DD-RSH-CAM gives F replacing S in vysotskite (palladium(II) sulfide) a transition level ε(1+/0) measured from the VBM of 0.75 eV and a transition level ε(1+/0) measured down from the CBM of 0.02 eV. hybrid DFT (HSE06) gives a vacancy on the Bi sublattice in rhombohedral thallium bismuth telluride (TlBiTe$_{2}$) (No. 166) a transition level ε(1+/3−) measured from the VBM of 0.22 eV and a transition level ε(1+/3−) measured down from the CBM of 0.45 eV. hybrid DFT (HSE06) predicts that a Ba interstitial in orthorhombic barium aluminum oxide (BaAl$_{4}$O$_{7}$) (No. 62) (remark: further charges may be stable) has a transition level ε(2+/1+) measured from the VBM of 5.14 eV and a transition level ε(2+/1+) measured down from the CBM of 0.89 eV. DD-RSH-CAM predicts that an O interstitial in calcite-type scandium borate has a transition level ε(1+/0) measured from the VBM of 1.88 eV, a transition level ε(1+/0) measured down from the CBM of 6.50 eV, a transition level ε(0/2−) measured from the VBM of 4.04 eV and a transition level ε(0/2−) measured down from the CBM of 4.34 eV. DD-RSH-CAM gives Mg on Cu's site in RbCu2VS4 (Ama2) (site 4a at 0 0 0.26) a transition level ε(1+/0) measured from the VBM of 0.61 eV and a transition level ε(1+/0) measured down from the CBM of 2.45 eV. DD-RSH-CAM predicts that a vacancy on the O sublattice in m-lanthanum vanadate (Wyckoff position 4e at (0.39, 0.22, 0.12)) (remark: further charges may be stable) has a transition level ε(2+/1+) measured from the VBM of 3.39 eV, a transition level ε(2+/1+) measured down from the CBM of 3.30 eV, a transition level ε(1+/0) measured from the VBM of 6.14 eV and a transition level ε(1+/0) measured down from the CBM of 0.54 eV. r²SCAN with HSE06 band edges gives a vacancy on the Al sublattice in hexagonal lanthanum beryllium aluminum sulfide (La$_{3}$BeAlS$_{7}$) (No. 173) (remark: further charges may be stable) a transition level ε(1−/3−) measured from the VBM of 0.59 eV and a transition level ε(1−/3−) measured down from the CBM of 2.42 eV. DD-RSH-CAM gives As vacancy in Be2Si2As3P (C2) (site 4c at 0.25 0.26 0.77) a transition level ε(1+/0) measured from the VBM of 0.82 eV, a transition level ε(1+/0) measured down from the CBM of 0.83 eV, a transition level ε(0/1−) measured from the VBM of 1.41 eV and a transition level ε(0/1−) measured down from the CBM of 0.24 eV. r²SCAN with HSE06 band edges gives a vacancy on the Si sublattice in tetragonal Ge1 N4 Si1 Zn2 (No. 82) (remark: further charges may be stable) a transition level ε(4+/3+) measured from the VBM of 0.57 eV, a transition level ε(4+/3+) measured down from the CBM of 3.44 eV, a transition level ε(3+/2+) measured from the VBM of 0.60 eV, a transition level ε(3+/2+) measured down from the CBM of 3.40 eV, a transition level ε(2+/1+) measured from the VBM of 1.44 eV and a transition level ε(2+/1+) measured down from the CBM of 2.57 eV. r²SCAN with HSE06 band edges predicts that La on Ba's site in BaCu6Ge2S8 (Pbcm) (remark: further charges may be stable) has a transition level ε(1+/1−) measured from the VBM of 1.65 eV and a transition level ε(1+/1−) measured down from the CBM of 0.44 eV. r²SCAN+rVV10 with HSE06 band edges gives a vacancy on the Se sublattice in orthorhombic ordered Hg$_{0.5}$Zn$_{0.5}$Se (No. 33) (Wyckoff position 4a (0.1, 0.14, 0.61)) (remark: further charges may be stable) a transition level ε(2+/0) measured from the VBM of 0.47 eV and a transition level ε(2+/0) measured down from the CBM of 0.60 eV. r²SCAN with HSE06 band edges predicts that F replacing S in hexagonal Cu1 Ge1 S7 Y3 (No. 173) (6c lattice site at (0.1, 0.26, 0.55) in reduced coordinates) (remark: further charges may be stable) has a transition level ε(1+/1−) measured from the VBM of 2.25 eV and a transition level ε(1+/1−) measured down from the CBM of 0.61 eV.